Computed values

RhAsS (Pca21), rhodium-site iridium, 1 out of 8 by PBEsol+DMFT => largest lasting moment of a d shell in the paramagnet 0.044 μB, largest instantaneous moment of a d shell 1.159 μB
Co4NiCu2 (R3m) by PBEsol+DMFT => largest lasting moment of a d shell in the paramagnet 0.981 μB, largest instantaneous moment of a d shell 1.658 μB
InNbO4 (P2/c), Mn substituting for In, 1 in 4 by PBEsol+DMFT => largest lasting moment of a d shell in the paramagnet 3.891 μB, largest instantaneous moment of a d shell 3.969 μB
V2Pd (P4/nmm) by PBEsol+DMFT => largest lasting moment of a d shell in the paramagnet 0.287 μB, largest instantaneous moment of a d shell 1.956 μB, mass enhancement of the quasiparticles 1.274
MnRhAs (P63mc) by PBEsol+DMFT => largest lasting moment of a d shell in the paramagnet 3.460 μB, largest instantaneous moment of a d shell 3.624 μB
PtNi3Al6 (P3m1), (11-20) face, 4.1-Å-thick slab by PBEsol+DMFT => largest lasting moment of a d shell in the paramagnet 0.052 μB, largest instantaneous moment of a d shell 0.953 μB, mass enhancement of the quasiparticles 1.094
RuCu3O6 (R-3) by PBEsol+DMFT => largest lasting moment of a d shell in the paramagnet 1.621 μB, largest instantaneous moment of a d shell 2.249 μB
Cu3Au-type CrPt3 by PBEsol+DMFT => largest lasting moment of a d shell in the paramagnet 3.355 μB, largest instantaneous moment of a d shell 3.637 μB